First-principles data

NbRhPt3 (space group Cmcm), (001) surface, 7.7 Å film by PBEsol → work function 5.06 eV
Ga1 Ge4 La2 Zn3 (space group P-4m2, No. 115), neutral Ga-on-Ge antisite defect (GaGe) (site 2 of 3), supercell size: 30 atoms by r2SCAN+SOC → density of states within about 0.4 eV of the Fermi level 0.305 states/eV per atom
Ag1 Ca1 Pd1 Si2 (space group I-4m2, No. 119) by LDA (remark: doubtful: it includes the strain energy of another functional's geometry) → formation energy -0.59 eV/atom
Ag1 Cu1 Ga4 V1 Zr1 (space group Pmm2, No. 25) by LDA → density of states within about 0.4 eV of the Fermi level 0.659 states/eV per atom
NiAu7 (space group Fm-3m), In substituting for Au (next to 10 Au and 2 Ni), 1 in 28 by HSE06 → substitution energy -0.84 eV
Ca1 Cl6 Mn1 (space group C2, No. 5), nanosheet, 2-layer by LDA → ionization energy 7.88 eV
ilmenite-type nickel(II) titanate, Al dopant on a Ti site (AlTi), 1 of 8 replaced by PBEsol+U (remark: not the ground state) → net spin moment of the cell 15 μB, largest spin moment on one atom 1.735 μB
Fe4 Ni1 Pd2 Pt2 (space group C2/m, No. 12) by PBEsol+DMFT → largest lasting moment of a d shell in the paramagnet 2.692 μB, largest instantaneous moment of a d shell 2.876 μB
SrCa3Zr4O12 (space group Pm) by r2SCAN → mean distance from Sr to its 8 nearest neighbours 2.661 Å, mean distance from Ca to its 8 nearest neighbours 2.585 Å
Ti2PtSi2 (space group P4/mbm), (100) surface, 9.3 Å film by HSE06 (remark: doubtful: it includes the strain energy of another functional's geometry) → surface energy 2.20 J/m2
Np2 Se5(001) surface (space group P4_2/nmc, No. 137), 10.3 Å thin film by r2SCAN (remark: doubtful: the k-mesh, or the interpolation on it, may be too coarse) → net magnetic moment 0.98 μB/atom
Cu3 Ni2 Pt1(010) surface (space group Cm, No. 8), 6.5 Å thin film by HSE06 → density of states within about 0.2 eV of the Fermi level 0.244 states/eV per atom, spin polarisation near the Fermi level 1.47 %, largest spin moment on one atom 1.087 μB
MgScGa (space group P63/mmc) by r2SCAN → volume 19.2 Å³/atom
Ca3 N3 V1 (space group Cmcm, No. 63), Cr dopant on a vanadium site (Cr_V), 1 of 4 replaced by PBEsol+DMFT → largest lasting moment of a d shell in the paramagnet 1.015 μB, largest instantaneous moment of a d shell 1.826 μB
Au3 Ge2 Sn2 (space group C2/m, No. 12) by PET-OMat-S (machine-learned potential) → volume 22.4 Å³/atom
Cd2 O1 Rb2 Se2 (space group P-1, No. 2) by HSE06 → lattice constant a 13.30 Å, lattice constant b 4.309 Å, lattice constant c 7.935 Å, density 4.871 g/cm³, mean distance to the nearest neighbour 2.533 Å, mean distance from Se to its 3 nearest neighbours 2.720 Å
AmOCl (americium oxychloride) (space group P4/nmm, No. 129), I dopant on a Cl site (ICl), 1 of 8 replaced by r2SCAN (remark: doubtful: it relaxed to a cell whose proportions differ from the given one's by over 8%) → density of states within about 0.4 eV of the Fermi level 0.757 states/eV per atom, spin polarisation near the Fermi level 100 %, net spin moment of the cell 48 μB, largest spin moment on one atom 5.439 μB
C1 Cr2 Ge2 La1 (space group P4/mmm, No. 123) by HSE06 (remark: doubtful) → net magnetic moment 0.67 μB/atom
Co3 Cu2 (space group Cm, No. 8), Au dopant on a Cu site (AuCu) (next to 10 Co and 2 Cu), 1 of 12 replaced by PET-OMat-S (machine-learned potential) → substitution energy 0.35 eV
Cs2 Li2 Te4 Ti1 (space group P2, No. 3) by DD-RSH-CAM → calculated band gap 2.41 eV
RbH2OF (space group Pnma), (010) surface, 4.1 Å film by vdW-DF3-opt2 (remark: doubtful: it includes the strain energy of another functional's geometry) → surface energy 0.31 J/m2
FeSb2 (iron diantimonide) (space group Pnnm, No. 58), (010) facet, 9.6 Å thin film by PBEsol → surface energy 1.21 J/m2
Mg1 Pb3 S8 Sn3 Zn1 (space group Cm, No. 8) by r2SCAN → mean electron effective mass 0.31 m_e
As5 Bi1 Y6 (space group C2/m, No. 12) by r2SCAN → mean distance from As to its 6 nearest neighbours 2.936 Å
Cu6 In1 Si1 (space group Pmm2, No. 25), neutral In vacancy (VIn), supercell size: 32 atoms by r2SCAN → mean outward shift of the defect site's first shell of neighbours -0.089 Å, largest shift of a host atom 0.179 Å
Hf6InN (space group R-3), neutral He interstitial, 32-atom cell by r2SCAN → largest shift of a host atom 0.227 Å
Cu2 O8 Ti3 (space group C2/m, No. 12), Nb dopant on a Ti site (NbTi) (site 1 of 2), 1 of 6 replaced by EV93 (remark: not the ground state) → net spin moment of the cell 2.995 μB, largest spin moment on one atom 0.523 μB
Ag4 Hf1 Mg5 (space group P4/mmm, No. 123), neutral Ag vacancy (VAg) (12-fold site), supercell size: 40 atoms by r2SCAN → mean outward shift of the defect site's first shell of neighbours -0.028 Å, largest shift of a host atom 0.066 Å
cubic hafnium pyrovanadate (space group Pa-3, No. 205), Ge dopant on an O site (Ge_O) (next to 2 V), 1 of 28 replaced by HSE06 → lattice constant a 8.885 Å, mean distance from the doped site to its 2 nearest neighbours 2.319 Å, change in volume per atom 0.669 %
TaNi7As2 (space group I4/mmm), neutral Ta-on-Ni antisite (12-fold site), 50-atom cell by r2SCAN → mean outward shift of the defect site's first shell of neighbours 0.089 Å, largest shift of a host atom 0.138 Å
Co2 Ni1 Pd3(11-20) surface (space group P3m1, No. 156), 5.3 Å thin film by r2SCAN → mean distance to the nearest neighbour 2.448 Å, distance between the film's outermost nuclei 4.194 Å, shortest distance between two atoms 2.327 Å
Al1 Au2 Ba1 Ga1(100) surface (space group I-4m2, No. 119), 6.7 Å thin film by SG4 → density of states within about 0.2 eV of the Fermi level 0.502 states/eV per atom